First-principles data

* β-Si3N4 [P63/m], (0001) surface, 4.4 Å film: HSE06@PBE electron affinity 4.2 eV [lab value: Si3N4 (amorphous): electron affinity 2.1 eV]
* HfTiTaNbB8 [Pmmm]: SevenNet-0 (machine-learned potential) shear modulus (Hill average) 100.6 GPa, Young's modulus (Hill average) 268.7 GPa, highest zone-centre vibration of the computed cell 722.8 cm⁻¹, energy of mixing from Ti2TaNbB8 and Hf2TaNbB8 in the Pmmm structure 0.830 meV/atom
* defect chalcopyrite Ga2CdSe4, neutral V_Se, referenced to the elemental phases, 35 atoms per supercell, biaxial ε∥ = +3% in (001): PBEsol formation energy 2.4 eV
* tetragonal ZrHfO4 [P-4m2], neutral V_O (next to 2 Zr), 24-atom cell, chemical potentials of the pure elements: AM05 (remark: doubtful: it includes the strain energy of another functional's geometry) formation energy 6.0 eV
* orthorhombic Ta2O5 [Cmmm], (010)-oriented surface, d_slab = 19.7 Å: PBE+rVV10L (remark: doubtful: it includes the strain energy of another functional's geometry) surface energy 0.8 J/m2
* cubic LiNa3H4 [Pm-3m]: r2SCAN density 1.323 g/cm³, mean distance to the nearest neighbour 2.324 Å, lattice constant a 4.647 Å, mean distance from Na to its 6 nearest neighbours 2.324 Å, mean distance from Li to its 6 nearest neighbours 2.324 Å
* trigonal Zn5CdS6 [P3m1], Cu_Zn (site 3 of 5), site fraction 1/15: PBE (remark: doubtful: the moment doesn't fit the electron count, so bands are partly filled on this k-mesh) net spin moment of the cell 0.748 μB, largest spin moment on one atom 0.243 μB
* tetragonal Mg2NaKF6 [P4/mmm], O_F (2-fold site), O doping level: 8.33%: HSE06 computed widest gap near the Fermi level 5.495 eV, computed gap between filled and empty levels 0.000 eV, net spin moment of the cell 1 μB, largest spin moment on one atom 0.771 μB
* Be2Cd3S4Te [I-4m2], (100) surface, 7.7 Å film: r2SCAN+D3(BJ) electron affinity 3.5 eV
* rhombohedral Zn3CdMgS5 [R3m], (11-20)-oriented surface, d_slab = 5.8 Å: r2SCAN ionization potential 6.3 eV
* CaCrF4 [I4/mcm], neutral F vacancy, 24-atom cell: PBEsol net spin moment of the cell 17 μB, largest spin moment on one atom 3.727 μB
* tetragonal NbVO4 [I-4m2]: MACE-MPA-0 (machine-learned potential) volume 13 Å³/atom